HfCu2 (P6/mmm) / HSE / density of states N(E) averaged over approximately EF ± 0.2 eV: 0.356 states/eV per atom / mean carrier speed at the Fermi energy: 5.670 10⁵ m/s
AgSn2 (I4/mcm) / GGA-PBEsol / density of states N(E) averaged over approximately EF ± 0.2 eV: 0.404 states/eV per atom / free-carrier plasma energy averaged over all directions: 7.174 eV / free-carrier plasma energy in the ab plane: 7.098 eV / c-axis unscreened plasma energy: 7.324 eV / ⟨ρλ⟩ (orientational average): 10.39 10⁻¹⁶ Ω m² / product of resistivity and electron mean free path in the ab plane: 10.54 10⁻¹⁶ Ω m²
AgMgBi (C2/m) / AM05 / density of states N(E) averaged over approximately EF ± 0.2 eV: 0.179 states/eV per atom
TaNbSi2P2 (P4mm) / GGA-PBEsol / density of states N(E) averaged over approximately EF ± 0.2 eV: 0.242 states/eV per atom / polycrystalline shear modulus in the Voigt-Reuss-Hill approximation: 95.64 GPa / E_Hill: 245.0 GPa / elastic stiffness constant C11: 330.4 GPa / elastic stiffness constant C12: 113.5 GPa / elastic stiffness constant C13: 94.43 GPa
TiPtAg (P4/nmm) / LDA (VWN) / density of states N(E) averaged over approximately EF ± 0.2 eV: 0.463 states/eV per atom
MoAs2 (C2/m) / DFT-LDA / density of states N(E) averaged over approximately EF ± 0.2 eV: 0.375 states/eV per atom
ZrNb2Si2 (P4/mbm) / r²SCAN / density of states N(E) averaged over approximately EF ± 0.2 eV: 0.231 states/eV per atom
BaIr2Sb2 (I4/mmm) / SCAN+rVV10 / density of states N(E) averaged over approximately EF ± 0.2 eV: 0.509 states/eV per atom
SrCd2Si2 (I4/mmm) / HSE / density of states N(E) averaged over approximately EF ± 0.2 eV: 0.126 states/eV per atom
MgRu2Ge2 (I4/mmm) / HSE / density of states N(E) averaged over approximately EF ± 0.2 eV: 0.124 states/eV per atom / polycrystalline shear modulus in the Voigt-Reuss-Hill approximation: 40.17 GPa / E_Hill: 110.3 GPa / elastic stiffness constant C11: 206.2 GPa / elastic stiffness constant C12: 132.9 GPa / elastic stiffness constant C13: 104.0 GPa
MoAl (Cmmm), on the lattice of NbAl / HSE / density of states N(E) averaged over approximately EF ± 0.2 eV: 0.552 states/eV per atom / mean carrier speed at the Fermi energy: 7.938 10⁵ m/s
Ti2HfMo2 (R-3m) / MS0 / density of states N(E) averaged over approximately EF ± 0.2 eV: 1.114 states/eV per atom
LaAuZn2Sn (I4mm) / MGGAC / density of states N(E) averaged over approximately EF ± 0.2 eV: 0.396 states/eV per atom
WPtAu (P4/nmm) / vdW-DF3-opt1 / density of states N(E) averaged over approximately EF ± 0.2 eV: 0.435 states/eV per atom
VPd2 (Immm), -2.4% uniaxial strain parallel to [001] / AM05 / density of states N(E) averaged over approximately EF ± 0.2 eV: 0.816 states/eV per atom / mean carrier speed at the Fermi energy: 4.106 10⁵ m/s / strain energy per atom: 6.108 meV per atom / stress along the uniaxial loading direction (positive for tension): -6.029 GPa
HfTiAg (P4/nmm) / WC / density of states N(E) averaged over approximately EF ± 0.2 eV: 0.710 states/eV per atom
Ti4PdAg (Cmmm) / HISS+SOC / density of states N(E) averaged over approximately EF ± 0.2 eV: 0.382 states/eV per atom
TiNb2RuN4 (Pmm2) / GGA-PBEsol / density of states N(E) averaged over approximately EF ± 0.2 eV: 0.370 states/eV per atom
Pd8Te (I4/mmm) / vdW-DF2 / density of states N(E) averaged over approximately EF ± 0.2 eV: 1.029 states/eV per atom
2H-NbSe2 (P63/mmc) / r2SCAN+rVV10 / density of states N(E) averaged over approximately EF ± 0.2 eV: 0.931 states/eV per atom
MgPtPdSi (Pmmm), at the lattice parameters of MgPtPdGe / HSE12s+SOC / density of states N(E) averaged over approximately EF ± 0.2 eV: 0.339 states/eV per atom / mean carrier speed at the Fermi energy: 8.285 10⁵ m/s
BaMg4Ga2Pb (P4/mmm) / r2SCAN+rVV10 / density of states N(E) averaged over approximately EF ± 0.2 eV: 0.320 states/eV per atom
HfZr3O (Pm-3m) / HSE / density of states N(E) averaged over approximately EF ± 0.2 eV: 0.578 states/eV per atom
YScZnAg (P4mm) / SCAN+rVV10 / density of states N(E) averaged over approximately EF ± 0.2 eV: 0.709 states/eV per atom / mean carrier speed at the Fermi energy: 3.564 10⁵ m/s
La2CuSi (Pmmm) / optB88-vdW / density of states N(E) averaged over approximately EF ± 0.2 eV: 0.814 states/eV per atom
PtNi2Ga (P4/mmm) / r2SCAN+SOC / density of states N(E) averaged over approximately EF ± 0.2 eV: 0.546 states/eV per atom / maximum site-projected spin moment: 0.477 μB / largest magnitude of the atomic orbital moment μL: 0.022 μB
CaRuSi2 (P4/mmm) / SOGGA11 / density of states N(E) averaged over approximately EF ± 0.2 eV: 0.881 states/eV per atom / mean carrier speed at the Fermi energy: 2.459 10⁵ m/s / polycrystalline shear modulus in the Voigt-Reuss-Hill approximation: 38.68 GPa / E_Hill: 101.7 GPa / elastic stiffness constant C11: 130.0 GPa / elastic stiffness constant C12: 58.67 GPa
TiV2CN2 (Cm) / GGA-PBEsol / density of states N(E) averaged over approximately EF ± 0.2 eV: 0.732 states/eV per atom / polycrystalline shear modulus in the Voigt-Reuss-Hill approximation: 193.0 GPa / E_Hill: 478.9 GPa / free-carrier plasma energy averaged over all directions: 2.750 eV / ⟨ρλ⟩ (orientational average): 12.91 10⁻¹⁶ Ω m² / ν_VRH: 0.240
HfAuCuIn (F-43m), at the lattice parameters of HfPdCuIn / WC / density of states N(E) averaged over approximately EF ± 0.2 eV: 0.319 states/eV per atom / mean carrier speed at the Fermi energy: 7.281 10⁵ m/s
Mn5SSe3Te (R3m) / DFT-LDA (remark: not the ground state) / density of states N(E) averaged over approximately EF ± 0.2 eV: 0.395 states/eV per atom / spin polarization P close to the Fermi level: -80.69 % / maximum site-projected spin moment: 4.836 μB
Sr4ZnIn (P4/mmm), -1.2% uniaxial strain parallel to [001] / r2SCAN+SOC / density of states N(E) averaged over approximately EF ± 0.2 eV: 0.752 states/eV per atom / strain energy per atom: 0.372 meV per atom / stress along the uniaxial loading direction (positive for tension): -0.320 GPa
FeCd2Ag (P4/mmm), biaxial ε∥ = +1%, (001) plane / GGA-PBEsol / density of states N(E) averaged over approximately EF ± 0.2 eV: 0.583 states/eV per atom / mean carrier speed at the Fermi energy: 5.077 10⁵ m/s / spin polarization P close to the Fermi level: -43.96 % / maximum site-projected spin moment: 2.638 μB / strain energy per atom: 0.228 meV per atom / mean biaxial stress (tension positive): 0.512 GPa